Calculated properties

## InCrO<sub>3</sub> [Pnma]
r2SCAN+U+rVV10 results
ΔH<sub>f</sub>: -2.14 eV atom⁻¹

## half-Heusler LiBeSb(110) surface
r2SCAN+rVV10 results
E<sub>surf</sub>: 0.92 J/m^2

## Ge<sub>3</sub>P<sub>4</sub>(211) surface [P-43m]
r2SCAN results
remark: may be polar
E<sub>surf</sub>: 0.74 J/m^2

## ZnAl2GeN4 [I-42m]
r2SCAN results
high-frequency dielectric constant ε<sub>∞</sub> (r2SCAN): 4.84

## CaLa<sub>2</sub>TiO<sub>6</sub> [P2<sub>1</sub>/c]
r2SCAN+rVV10 results
cell volume per atom: 13.4 Å³ per atom

## ZrBeB [P-6m2]
r2SCAN results
cell volume per atom: 11.8 Å³ per atom

## Sr<sub>5</sub>Sn<sub>2</sub>P<sub>6</sub> [Pbam]
HSE06 results
cell volume per atom: 27.0 Å³ per atom

## Cu16Zn7CrSn8S32 [C2]
r2SCAN results
bulk modulus B<sub>0</sub>: 76 GPa

## GdWO<sub>4</sub>Cl [C2/m]
r2SCAN results
modulus of elasticity in shear: 20 GPa
elastic modulus (E): 55 GPa

## orthorhombic YF3 [Pnma]
r2SCAN results
ΔH<sub>f</sub>: -4.49 eV atom⁻¹
lab value: formation enthalpy -1718.4 kJ/mol (298 K)

## Zn<sub>4</sub>SeS<sub>3</sub> [R3m], sodium interstitial
the study of a defect (r2SCAN, against HSE06's band edges) results
ΔH<sub>f</sub> of the defect at E<sub>F</sub> = E<sub>VBM</sub> + E<sub>g</sub>/2 in its most favorable growth limit: 1.23 eV
interstitial formation energy at mid-gap (elemental reference): 0.12 eV

## BaCr2O4 [Pmmn]
r2SCAN results
maximum magnetic moment on an individual atom: 2.38 μB
saturation magnetization: 0.00 T
E(lowest non-FM order) − E(FM): -36 meV per magnetic atom

## Bi<sub>2</sub>TeS<sub>2</sub> [Pnma]
r2SCAN+rVV10 results
D<sub>calc</sub>: 6.77 g cm⁻³
E<sub>compound</sub> − E<sub>competing</sub> phases: 55 meV/atom
crystal binding energy relative to isolated atoms: 3.09 eV atom⁻¹

## Ta<sub>2</sub>NbTe<sub>6</sub> [C2/m]
vdW-DF3-opt2 results
D<sub>calc</sub>: 8.60 g cm⁻³
E<sub>compound</sub> − E<sub>competing</sub> phases: -4 meV/atom
Fermi-level density of states: 0.38 per eV per atom

## SrGe<sub>4</sub>O<sub>9</sub>(10-11) surface [P321]
r2SCAN results
remark: may be polar
E<sub>surf</sub>: 1.19 J/m^2

## NaYTe<sub>2</sub> [R-3m]
HSE06 results
calculated minimum direct band gap: 2.98 eV
calculated energy gap including spin-orbit interaction: 1.54 eV